crystal; symmetry; system; expt.; method; remark; electron band mass [m_0]
AgAu3O2; R-3m; +0.75% biaxial strain in the (0001) plane; -; DFT-PBEsol; -; 0.72
Na3AsSe3; #198; +2.4% biaxial strain in the (001) plane; -; DFT-PBEsol; doubtful; 1.69
GeSiC2; P63mc; -; -; DFT-PBE; -; 0.38
hafnium orthosilicate; #69; -; -; DFT (r2SCAN); -; 0.76
PtZrS4; #156; -; -; DFT (LDA); doubtful: the gap is so narrow that the bands may be inverted; 0.54
InGaZnO4; R3m; +2% biaxial strain in the (0001) plane; unstrained InGaZnO4 (amorphous): electron mass = 0.34 m_e; DFT-PBE; -; 0.19
Ti2HfBaO7; #74; -; -; DFT-PBEsol; -; 1.02
AlGaAs2; #156; at 0.5 GPa; -; DFT-PBE; -; 0.06
AlB3As4; #215; -1.5% biaxial strain in the (001) plane; -; RPBE+D3; -; 0.25
aluminium tantalate; #36; +2.25% biaxial strain in the (001) plane, other dimensions held; -; DFT-PBEsol; doubtful; 2.09
GeHfO4; #186; -; -; r2SCAN+D3(BJ); -; 0.69
HgZn4S5; R3m; -; -; DFT-PBEsol; -; 0.14
HfGe2TiO8; #25; -; -; optB88-vdW; -; 0.39
SnGeSi2O8; #71; -; -; DFT-PBEsol; -; 0.30
Ti2ZrPb3O9; #99; -0.5% uniaxial strain along [001]; -; PW91; -; 0.79
YScAlInN4; Cm; -; -; rSCAN; -; 0.46
HgMg3STe3; #25; +1% uniaxial strain along [100]; -; vdW-DF2; -; 0.16
alpha-BeCl2; Ibam; +2% biaxial strain in the (100) plane, other dimensions held; -; GLLB-SC; -; 0.71
Pt2SrCaO6; #187; -; -; DFT-PBEsol; -; 0.85
Nb4Ta2O15; #8; -; -; rSCAN; doubtful; 1.31
K2Pb2PSb; P3m1; -; -; rev-vdW-DF2; -; 0.34
YGe2TaO6; #225; -; -; vdW-DF-C09; -; 0.28
GaInO3; #155; -1.2% biaxial strain in the (0001) plane; -; RPBE; -; 0.15
SnC7; #215; -; -; DFT-PBE; -; 0.48